When the gas-phase dissociative electron attachment e⁻ + AlF3(OMe2) → AlF2(OMe2) + F⁻ is calculated with PBE0-D3(BJ)//ωB97X-D3(BJ) (remark: not checked against measurements), the thermodynamic energy threshold E_thr at 0 K is 3.63 eV.
We ran PBEsol ΔSCF on r2SCAN+rVV10 geometries on a C atom (in C3H6O; bonded to O and 2 C, and to C of the surface) of reacted acetone (turned into C4H9O (with CH3 from the slab, on Si)) on α-cristobalite SiO2(101) surface with 2.4 OSi(CH3)3 and 2.4 OH groups per nm² (surface concentration Γ = 0.61 nm⁻²) (remark: its lab check passed, but had no case like this; one of several forms of this termination; other products may be lower) and found that its binding energy Eb of the carbon 1s level with respect to the vacuum level of the surface without adsorbates (calibrated to one measured line) is 291.23 eV.
When the [Ru(C3H6NO3)(H2O)4]2+ cation in aqueous media (octahedral, doublet, ligand bound by 1 amine N and 1 carboxyl O, protonated at alcohol O; ligand, in any protonation state: L-serinate) is calculated with B3LYP-D4/C-PCM with no outer waters, the length of the O–H bond to the most positive H atom is 0.974 Å, the zero point energy EZP is 546.1 kJ/mol and the coordination number of ruthenium is 6.
We ran RPBE//rev-vdW-DF2 on Co(iPr-dad) adsorbed on Co/Si-terminated CoSi2(110) (iPr-dad: 1,4-diisopropyl-1,4-diazabutadiene) (remark: the same calculation in rev-vdW-DF2 missed its lab check) and found that its formation energy relative to Co(s), CH4(g), NH3(g) and H2(g) is 8.40 eV.
When self-trapped holes (a peroxide at charge +2) in amorphous In-Ga-Zn oxide (In:Ga:Zn = 1:3:6) (on atoms within a few Å of an O site at the top of the valence band, originally bonded to Zn at 1.93 Å, Zn at 2.02 Å, Zn at 2.03 Å, Zn at 2.13 Å) is calculated with HISS (remark: a learned potential made the glass; not checked against measurements, and a related check on crystals missed; a single hole may be bound too weakly; one site in one model; includes a lasting rearrangement of the glass; a lower form of another sort isn't counted), the U_eff is -0.80 eV.
We ran B2GP-PLYP-D3(BJ)//ωB97X-D3(BJ) on the gas-phase dissociative electron attachment e⁻ + Ga(NEtMe)2 → Ga(NEtMe) + NEtMe⁻ (remark: not checked against measurements) and found that its thermodynamic energy threshold E_thr at 0 K is 0.49 eV.
We ran detailed balance with unit sticking on rev-vdW-DF2 on Mo(CH2CHCH2)Cp(CO)2 adsorbed on Mo(111) (remark: this method missed its lab check on binding energies; some starts fell apart, so it may be short-lived) and found that its log10 k_des (s⁻¹) at 200 °C is -22.4, its log10 k_des (s⁻¹) at 300 °C is -14.9 and its log10 k_des (s⁻¹) at 400 °C is -9.7.
We ran r2SCAN ΔSCF on r2SCAN+rVV10 geometries on a C atom (in C2H6Al; bonded to 3 H and Al; one of 2 alike) of the adsorbed product of the step O-H* + AlMe3 → O-AlMe2* + CH4 on OH-terminated amorphous InGaZnO4 (6.9 OH nm⁻²) (surface concentration Γ = 0.86 nm⁻²) (remark: not checked against measurements; one small patch, and a learned potential made the glass; the surface is metastable, as it has a lower form; the product may have lower forms) and found that its ΔEB(C 1s) relative to gaseous Me3Al (reference C bound to 3 H and Al) is -1.66 eV, its C 1s core-electron binding-energy shift excluding final-state relaxation, relative to C coordinated by 3 H and Al in gas-phase AlMe₃ is -0.78 eV and its final-state (screening) part of the C 1s shift (relative to C bonded to 3 H and Al in gaseous AlMe3) is -0.88 eV.
We ran LAK ΔSCF on r2SCAN geometries on a Ga atom (neighbours O at 1.80, 1.83, 1.87 and 1.91 Å; nearest metal Ga at 3.07 Å) in a-In-Ga-O (cation ratio In:Ga = 1:1) (quenched structure 1, no defects) (remark: not checked against measurements; a learned potential made the glass) and found that its gallium 2p core-level binding energy minus its mean value in the film without defects is 0.29 eV.
When the product complex of the gas-phase reaction Hf(CH3O)3Cp + Si(OH)2(OSiH3)2 → Hf(OSi(OH)(OSiH3)2)(CH3O)2Cp + CH3OH (singlet; second reactant: a molecular model of a geminal silanol; surface modeled: silica) is calculated with ωB97M-V//ωB97X-D3(BJ) (remark: not checked against measurements), the ΔH_298 with respect to the isolated reactants is -91.0 kJ/mol.
When the reaction chain-C6* → 2 CCC* on Al/Sc-terminated Al3Sc(111) (chain-C6: a chain of bare carbon atoms) is calculated with RPBE//rev-vdW-DF2, the activation energy from the adsorbed reactant is 1.54 eV.
We ran scalar-relativistic r2SCAN on a free pair of neutral titanium and molybdenum atoms (spin-polarized (unrestricted), lowest state found) (remark: spin-contaminated, so the true ground state's may differ) and found that its net number of unpaired electrons at 1.8 Å is 2 and its net number of unpaired electrons at 2 Å is 2.
We ran r2SCAN meta-GGA on the (301)[010] symmetric tilt grain boundary in θ-CuAl2 (remark: not checked against measurements) and found that its separation work is 2.32 J m-2.
We ran rev-vdW-DF2//r2SCAN+rVV10 on the reaction H(g) → H(surface) on InP(110) surface carrying 12.2 adsorbed hydrogen atoms per nm², with no adsorbates beforehand (1.47 nm^2 surface supercell) (remark: r2SCAN+rVV10 missed its lab check on metals; a rebuilt layer, which a real surface needn't reach) and found that its average reaction energy from zero to this coverage is -2.43 eV.
We ran ωB97M-V//ωB97X-D3(BJ) on gaseous BOF (name: fluorooxoboron) (remark: not checked against measurements) and found that its VIE is 13.38 eV and its adiabatic ionization potential is 12.91 eV.
When single Ti atom on S-deficient freestanding monolayer 1H-MoS2, two neighbouring S atoms removed from the top surface is calculated with HSE06+rVV10 on r2SCAN+rVV10 geometries (remark: not checked against measurements), the out-of-plane migration barrier through the layer, starting at the deepest site is 3.25 eV.
We ran r2SCAN with a full core hole on an O atom (neighbours Zn at 2.01 Å (which has 4 O), In at 2.14 Å (5 O), In at 2.23 Å (5 O), In at 2.32 Å (6 O)) in In-Ga-Zn oxide (amorphous, 5:1:6 metal atomic ratio) (no defects, quench #4, broadening = 1 eV, energy calibrated to expt. ZnO peak) (remark: not checked against measurements; a learned potential made the glass) and found that its O K-edge XAS peak cross-section (1st of 2 peaks) is 1.00 Mb and its σ_abs at O K-edge peak 2 of 2 is 1.04 Mb.
We ran r2SCAN-D4//ωB97X-D3(BJ) on the gas-phase dissociative electron attachment e⁻ + InMe2I → InMe2 + I⁻ (remark: not checked against measurements) and found that its thermodynamic energy threshold E_thr at 0 K is 0.15 eV.
We ran B2GP-PLYP-D3(BJ)//ωB97X-D3(BJ) on the gas-phase ion-pair formation e⁻ + Si(tBu)Cl3 → SiCl3⁻ + tBu⁺ + e⁻ (remark: not checked against measurements) and found that its thermodynamic energy threshold E_thr at 0 K is 7.50 eV.
We ran r2SCAN+rVV10 on a free-standing (-111) slab of monoclinic (P21/c) HfO2 with 8 cation layers (relaxed in-plane lattice parameters, as-cut surface areas, clean surfaces) (remark: not checked against measurements; the k-mesh can miss a band edge) and found that its IP (average of both sides) is 6.88 eV, its E_vac − E_CBM averaged over both faces is 2.75 eV and its theoretical band gap (counting any surface states) is 4.13 eV.
When SiH3N(C(CH3)(NCH(CH3)2))(CH(CH3)2)(ad) on the (100) face of CoSi ending in a mixed Co–Si layer is calculated with rev-vdW-DF2 (remark: some starts fell apart, so it may be short-lived), the shortest N–Co bond length between adsorbate and surface is 1.97 Å, the shortest N–Si bond length between adsorbate and surface is 2.05 Å, the shortest Si–Co bond length between adsorbate and surface is 2.20 Å, the shortest silicon-silicon bond from adsorbate to surface is 2.72 Å, the shortest H–Co bond length between adsorbate and surface is 1.52 Å and the longest carbon-carbon bond length in the adsorbate is 1.53 Å.
We ran DD-PBE0 on HSE06 geometries on Tc on Si's site in diamond cubic Si [Fd-3m] (charge +1, spin 1, about Td symmetry, nucleus: Tc with 4 Si at 2.41 to 2.42 Å, part of the defect and with the most spin) (remark: not checked against measurements; not fully relaxed) and found that its quadrupole coupling eQVzz/h of ⁹⁹Tc is 0.00 MHz.
We ran HISS on incorporated water (one molecule, as H2O or two hydroxyls) in amorphous In-Ga-Zn-O with [In]:[Ga]:[Zn] = 1:1:2 (at a site beside a void where it rests at charge 0 as two hydroxyls, with O bonded to Ga at 1.87 Å, Zn at 2.03 Å, and O bonded to Zn at 2.04 Å, Zn at 2.19 Å, In at 2.19 Å) (remark: a learned potential made the glass; not checked against measurements, and a related check on crystals missed; one site in one model; includes a lasting rearrangement of the glass) and found that its energy of two hydroxyls relative to the intact molecule is -0.49 eV.
When polar orthorhombic (Pca21) ZrO2 with Sc on 12.5% of the cation sites and F on 6.25% of the anion sites (stress-free, one quasi-random Zr28Sc4O60F4 cell, uniform polarization reversal through the tetragonal structure) is calculated with r2SCAN meta-GGA (remark: the same calculation in r2SCAN+rVV10 missed its lab check; real films switch at far lower fields), the intrinsic coercive field from the maximum slope of the switching path, forward is 13.8 MV/cm and the theoretical intrinsic coercivity from the steepest slope of the polarization-reversal path, backward is 11.7 MV/cm.